According to PBE0-D3(BJ)/SMD//B3LYP-D4 with no outer waters, the aqueous conversion of [Zn(C3H4N2)(OH)(H2O)3]⁺ (trigonal bipyramidal, singlet, ligand bound by 1 ring N, protonated at ring N) to [Zn(C3H3N2)(H2O)5]⁺ (octahedral, singlet, ligand bound by 1 ring N) (balanced by liquid water; ligand, in any protonation state: imidazole) (remark: not checked against measurements) has a Gibbs energy change under standard-state conditions at 25 °C of 23.0 kJ mol⁻¹.

At the PBE0-D3(BJ)//ωB97X-D3(BJ) level, the bimolecular gas-phase addition step H2 + MoO2Br2 → Mo(OH)2Br2 (remark: not checked against measurements) shows an enthalpic barrier at 298 K from infinitely separated reactants along the singlet reaction path of 193.8 kJ mol⁻¹.

At the LAK level, cubic rhenium trioxide [Pm-3m] (after r2SCAN structural relaxation) shows a ballistic conductance per unit area across the (001) plane of 0.496 ×10¹⁵ S/m², a ballistic conductance per unit area across the (110) plane of 0.588 ×10¹⁵ S/m² and a ballistic conductance per unit area across the (111) plane of 0.618 ×10¹⁵ S/m².

At the PBEsol ΔSCF on r2SCAN+rVV10 geometries level, a Cl atom (bonded to Ta, and to Al of the surface; one of 3 alike) of intact adsorbed TaCl5 on bare α-Al2O3(0001) (coverage 0.73 per nm²) (remark: not checked against measurements) shows a Cl 2p3/2 BE relative to that of Cl bound to Ta in TaCl5 vapor (2.32 Å from the adjacent heavy atom) of -0.81 eV.

According to r2SCAN on r2SCAN+rVV10 geometries, an O atom (bonded to C and Al, and to Si of the surface) of intact adsorbed AlMe2(OiPr) on amorphous SiO2 with 4.1 Si-CH3 per nm² (coverage 0.69 per nm²) (remark: one small patch, and a learned potential made the glass) has a Bader effective charge of oxygen in the ground state of -1.44 e, a final-state partial charge on O from Bader analysis, including the charge of the core hole of -0.84 e and a screening electrons gained by the adsorbate with the core hole (Bader count, which overstates charge transfer) of 0.16.

At the r2SCAN with HSE06 band edges level, carbon at an interstitial site (C_i) in polar orthorhombic zirconia (using elemental reference phases for the atomic chemical potentials) (remark: a lower state may be missing; not checked against measurements) shows a midgap formation energy of 4.91 eV and an energetically most favorable charge state, Fermi level halfway between VBM and CBM of 2 e.

According to r²SCAN, an additional H atom in a-MoN (averaged over cells) (remark: not checked against measurements; a learned potential made the glass) has a zero-point correction to the solution energy at the most stable site (from H2 gas) of 0.13 eV.

At the HSE06 (relaxed in HSE06) level, O_i defect in amorphous In-Ga-Zn oxide, cation ratio In:Ga:Zn = 2:3:1 (at a site where it relaxes in charge state 0 to a peroxide ion, with O–In bonds of 2.11 and 2.17 Å on one O and 2.12 and 2.12 Å on the other) (remark: a learned potential made the glass; not checked against measurements, and a related check on crystals missed; one site in one model) shows a trap level E_t − E_v (0/−2) of 1.23 eV.

At the LAK on r2SCAN geometries level, an O atom (bonded to 2 In and 1 Zn at 2.06 to 2.09 Å) in low-density amorphous InGaZnO4 (4.75 g/cm³) (sample 4, generated by quenching, no defect introduced) (remark: such values missed their lab check; a learned potential made the glass) shows a C_Q (e²qQ/h) of ¹⁷O of 5.95 MHz.

At the HSE level, phosphorus at an interstitial site (P_i) in bixbyite indium oxide (remark: a lower state may be missing; may be too deep; an unsure finite-size correction; a charge may not be stable; the host's gap may be too narrow; a less sure level; this method missed its lab check) shows a trap level E_t − E_v (+5/+4) of 1.96 eV and a trap depth E_c − E_t (+5/+4) of 0.64 eV.

At the LAK on r2SCAN geometries level, an O atom (bonded to 1 In and 2 Ga at 1.83 to 2.16 Å) in non-crystalline In–Ga–Zn oxide with [In]:[Ga]:[Zn] = 3:1:1 (sample 1, generated by quenching, no defect introduced) (remark: such values missed their lab check; a learned potential made the glass) shows a C_Q (e²qQ/h) of ¹⁷O of 4.85 MHz.

According to a collision-limit estimate on CCSD(T)//PBE0-D3(BJ), the gas-phase reaction IrF2 → IrF + F (remark: not checked against measurements; spin-orbit coupling is treated only roughly; the program warned about an electronic state) has a maximum possible log10 k∞ at 200 °C, k∞ in s⁻¹ of -41.0, a maximum possible log10 k∞ at 300 °C, k∞ in s⁻¹ of -30.9 and a maximum possible log10 k∞ at 400 °C, k∞ in s⁻¹ of -23.9.

According to B2GP-PLYP-D3(BJ)//ωB97X-D3(BJ), the gas-phase dissociative ionization e⁻ + GaMe(nPr) → Ga(nPr)⁺ + CH3 + 2 e⁻ (remark: not checked against measurements) has a thermochemical threshold at 0 K of 8.66 eV.

At the HSE06 on r2SCAN geometries level, an In atom (bonded to 5 O; to 6 O without the defect; 2.96 Å from the defect) at an O vacancy holding one H (charge +1; as H on metal; the missing O was bonded to 4 In; nearest metals In at 2.0 Å, In at 2.2 Å, In at 2.8 Å, In at 3.0 Å and In at 3.6 Å) in amorphous In-Zn oxide (In:Zn = 5:1) (remark: such values missed their lab check, which had only other elements; a learned potential made the glass; the sign means little, as η is near 1) shows a ¹¹⁵In nuclear quadrupole coupling constant (C_Q) of 394 MHz.

According to r2SCAN on HSE06 geometries, interstitial Ru in monoclinic HfO2 [P21/c] (charge +3, spin 1/2, about Ci symmetry, nucleus: O with 4 Hf at 2.15 to 2.71 Å and 1 Ru at 2.18 Å, 2.18 Å from the atom with the most spin, mean of 2 alike) has a nuclear quadrupole coupling constant of ¹⁷O of -5.47 MHz and a spin density integrated over the atom's Voronoi cell of 0.002 electrons.

At the detailed balance with unit sticking on rev-vdW-DF2 level, AlH2(iPr-amd) adsorbed on Al/Ni-terminated NiAl(110) (iPr-amd: N,N'-diisopropylacetamidinate) (remark: this method missed its lab check on binding energies) shows a log10 of the desorption rate constant in s⁻¹ at 200 °C of -5.4, a log10 of the desorption rate constant in s⁻¹ at 300 °C of -1.3 and a log10 of the desorption rate constant in s⁻¹ at 400 °C of 1.6.